formula; symmetry; theory; formation energy [eV/atom]; experimental value
YPtPb; F-43m; PBEsol; -0.83; -
Al3RuO6; R3; r²SCAN; -2.62; -
Lu7AgGe4O20; P21/c; r²SCAN; -2.81; -
YIn3Se6; R3; r2SCAN+rVV10; -1.00; -
LiInZr2S6; I41/amd; r2SCAN+rVV10; -1.50; -
2H-MoS2; -; r2SCAN+rVV10; -0.99; formation enthalpy -65.8 kcal/mol (298 K)
CoCdS2; R-3m; r2SCAN+rVV10; -0.48; -
ScSbO4; I41/a; r2SCAN+rVV10; -2.62; -
Bi2Sr7S10; C2; r2SCAN+rVV10; -1.88; -
ScOI; P2_1/c; HSE06; -2.73; -
Cs2Se2; Immm; r2SCAN+rVV10; -1.14; -
Cs12Br13; P2/m; r2SCAN+rVV10; -1.96; -